## Zn at the Σ11 (113)[1-10] symmetric tilt grain boundary in bcc Mo, one solute atom per 0.99 nm²
DFT (PBEsol) results
remark: the same calculation in r2SCAN missed its lab check
segregation energy from a substitutional site in bulk Mo (negative if bound) (most stable site): -0.58 eV